Computed values

We ran r2SCAN+rVV10 on orthorhombic Sb2Se (Cmm2) and found that its interband ε2 (0.5 eV) is 92, its interband ε2 (0.75 eV) is 56, its interband ε2 (1 eV) is 37, its interband ε2 (1.25 eV) is 26, its interband ε2 (1.5 eV) is 22 and its interband ε2 (2 eV) is 26.
We ran r²SCAN on monoclinic Pd2Mg2Si (C2/c) and found that its interband ε2 (0.5 eV) is 60, its interband ε2 (0.75 eV) is 35, its interband ε2 (1 eV) is 35, its interband ε2 (1.25 eV) is 28, its interband ε2 (1.5 eV) is 24 and its interband ε2 (2 eV) is 17.